Calculations on an extra Pt atom in amorphous Al2O3 (charge +4, mean over cells' lowest sites) with r2SCAN meta-GGA (remark: a learned potential made the glass; charge or spin leaves the guest in some cells; an electronic state is unsure) yield a Bader charge of Pt of 1.45 e and a net spin moment of 0.0 μB.
With r2SCAN on r2SCAN+rVV10 geometries, we obtain for a surface Pt atom (bonded to 9 Pt, and to As of the adsorbate; 0.1 Å above the adsorbate-free surface's top heavy atom) beside intact adsorbed AsH3 on pristine Pt(111) (surface coverage 0.94 nm⁻²) (remark: at best metastable, as a reacted form is lower) a Bader charge of Pt (ground state) of -0.15 e and a Bader charge of Pt (with the core hole, counting its charge) of -0.08 e.